Calculated properties

When the ZnGeTe2(01-12) surface in P3m1 is calculated with r2SCAN+rVV10, the surface energy is 0.5 J/m2.
When BaZr2As in Cmcm is calculated with DFT-r2SCAN, the modulus of elasticity in shear is 13 GPa and the E is 33 GPa.
We ran DFT-r2SCAN on TaNbRu6 in Fm-3m and found that its modulus of elasticity in shear is 138 GPa and its E is 359 GPa.
We ran DFT-r2SCAN on Cs2Pd3 in R-3m and found that its computed energy band gap is 0.0 eV.
We ran r2SCAN+rVV10 on the Y4In2Se7(023) surface in C2/m (remark: perhaps lowered by a distortion) and found that its surface energy is 0.7 J/m2.
When TaNi12Ge3 in P4/mmm is calculated with DFT-r2SCAN, the E_form is -0.3 eV/atom.
We ran r2SCAN+rVV10 on Sc3ZrGaSi2Te in Cmcm (remark: the magnetic order is undecided) and found that its magnetization M is 0.0 μ_B/atom.
When FeCo3Ga4 in Im-3m is calculated with DFT-r2SCAN, the largest local moment is 1.91 μ_B, the magnetization is 0.13 T and the unsigned degree of spin polarisation at EF is 42 %.
We ran DFT-HSE06 on Ag(BF4)F2 in C2/m and found that its computed energy band gap is 1.8 eV.
When K2CdGeO4 in I-42m is calculated with DFT-HSE06, the computed smallest direct band-gap energy Eg,dir is 3.86 eV.
When CaGe4O9 in C2 is calculated with DFT-r2SCAN, the magnetization M is 0.0 μ_B/atom.
We ran DFT-HSE06 on K24Mo11O45 in Pm and found that its computed smallest direct band-gap energy Eg,dir is 2.21 eV.
We ran DFT-r2SCAN on the (10-11) surface of Ta2C in R-3m and found that its surface energy is 2.3 J/m2.
When SrCo2O4 in Pnma is calculated with DFT-r2SCAN, the E_form is -1.8 eV/atom.
We ran DFT-r2SCAN on K4Mg2OSe3 in Cm and found that its crystal density is 2.78 g/cm³, its energy relative to competing phases is 179 meV per atom and its cohesion energy is 3.28 eV/atom.
When Co4IrPd4 in Cmcm is calculated with DFT-r2SCAN, the modulus of elasticity in shear is 69 GPa and the E is 187 GPa.
When YbCl2 (ytterbium(II) chloride) in P-3m1 is calculated with HSE06+D3, the computed energy band gap is 3.2 eV.
When TaNbIr in I4mm is calculated with DFT-r2SCAN, the crystal density is 15.36 g/cm³, the energy relative to competing phases is 243 meV per atom, the cohesion energy is 7.50 eV/atom and the electronic DOS g(EF) is 0.80 per eV per atom.
We ran DFT-r2SCAN on PbIn32Sn8S31 in R3 and found that its average volume per atom is 28 Å^3/atom.
When the Sn2Ge2Te2SeS(001) surface in Pmc2_1 is calculated with r2SCAN+rVV10, the surface energy is 0.3 J/m2.
When Ca2PaN3 in C2/m is calculated with DFT-HSE06, the computed smallest direct band-gap energy Eg,dir is 3.04 eV and the computed Eg^SOC is 2.59 eV.
When Hf3SnO2(AsO4)4 in C2/m is calculated with DFT-r2SCAN, the average volume per atom is 14 Å^3/atom.
We ran DFT-r2SCAN on LiCu2BeAlTe4 in Pnma and found that its crystal density is 5.23 g/cm³ and its cohesion energy is 3.30 eV/atom.
We ran DFT-HSE06 on Zn4PS2Br in Pmn2_1 and found that its E_form is -0.8 eV/atom.